Calculations on Zr6C2N3O (C2/m) with PBEsol yield an aggregate compressional wave velocity VP of 7.950 km s⁻¹, a transverse sound velocity vt of the polycrystalline aggregate of 4.676 km s⁻¹ and a θD from elastic constants of 671.4 K.

Calculations on the (100) surface of BaLaNiRuO6 (I-4) (11.1 Å slab) with HSE06 yield a theoretical band gap of 2.08 eV.

Calculations on the (11-20) surface of ZnInAsTe (R3m) (10.7 Å slab) with r2SCAN yield a theoretical minimum direct band gap of 1.145 eV.

Calculations on a Br atom occupying a Te lattice site (BrTe) in CdZn2S2Te (Imm2) (1/5 substitution) with r2SCAN yield a lattice parameter along the a axis of 3.945 Å, a b of 12.45 Å, a cell parameter along the c axis of 5.810 Å, a mean distance between the dopant and its 4 nearest neighbours of 2.815 Å and a ΔV/V (per-atom volumes) of -1.044 %.